Calculated properties

compound  case  functional  result
pre-reaction complex of the gas-phase protolysis TiBr4 + (CH3)3CNH2 → Ti((CH3)3CNH)Br3 + HBr  singlet  ωB97X-D3(BJ)  d(H–Br) for the bond formed by the reaction 2.67 Å; MBO(H–Br) for the bond formed during the reaction 0.02
gas-phase protolysis MoO2Br2 + HN(CH3)2 → MoO2(N(CH3)2)Br + HBr  -  ωB97X-D3(BJ)  r_H–Br (new bond in product 2) 1.42 Å; Mayer bond order between the newly bonded H and Br atoms in the second product 0.99
TiBr4 + HCl → TiBr3Cl + HBr protolysis transition state in the gas phase  singlet path  ωB97X-D3(BJ)  incipient H–Br bond distance 1.68 Å; H–Br Mayer bond order (forming bond) 0.46
MoO2Br2 + HCOOH → MoO2(HCOO)Br + HBr protolysis transition state in the gas phase  singlet path  ωB97X-D3(BJ)  incipient H–Br bond distance 1.49 Å; H–Br Mayer bond order (forming bond) 0.80
the gas-phase silylation MoO2Br2 + SiH4 → MoO2(SiH3)Br + HBr  -  ωB97X-D3(BJ)  r_H–Br (new bond in product 2) 1.42 Å; Mayer bond order between the newly bonded H and Br atoms in the second product 0.99
BBr3 + HCOOH → BBr2OCHO + HBr protolysis transition state in the gas phase  singlet path  ωB97X-D3(BJ)  incipient H–Br bond distance 1.54 Å; H–Br Mayer bond order (forming bond) 0.73
activated complex in the gas-phase reaction between MoO2Br2 and C6H5OH yielding MoO2(OC6H5)Br and HBr  singlet path; second reactant: a molecular model of a phenolic hydroxyl; surface modeled: an oxidised carbon mask, or a resist  ωB97X-D3(BJ)  incipient H–Br bond distance 1.59 Å; H–Br Mayer bond order (forming bond) 0.65
TaBr5 + HCl → TaBr4Cl + HBr protolysis transition state in the gas phase  singlet path  ωB97X-D3(BJ)  incipient H–Br bond distance 1.66 Å; H–Br Mayer bond order (forming bond) 0.50
TaBr5 + N2H4 → Ta(NH2NH)Br4 + HBr protolysis transition state in the gas phase  singlet path, step 1 of 2  ωB97X-D3(BJ)  d(H–Br) for the bond formed by the reaction 2.16 Å; MBO(H–Br) for the bond formed during the reaction 0.22